Formula & Symmetry & Case & Method & Result \\
\hline
CdIn2O4 & I41/amd & Nb substituting for Cd, 1 in 4 & PBEsol & substitution energy E$_{sub}$ -0.73 eV \\
CsRbH$_2$Br$_2$Cl$_2$ & C2, No. 5 & - & RPA@r2SCAN & formation energy referenced to the I422 phases of CsRbH$_2$Cl$_4$ and CsRbH$_2$Br$_4$ -12.03 meV atom⁻¹ \\
SrCo$_3$Rh$_2$P$_2$ & Cm, No. 8 & - & r2SCAN & average distance from Rh to the nearest atom 2.275 angstrom; average distance from Co to the nearest atom 2.211 angstrom \\
SnGeBi$_2$Te$_5$ & R3m, No. 160 & neutral missing Bi atom (site 2 of 2), cell size N$_{atoms}$ = 36 & r2SCAN+rVV10 & mean outward relaxation of the nearest neighbours around the defect -0.056 angstrom; greatest distance moved by any host atom 0.188 angstrom \\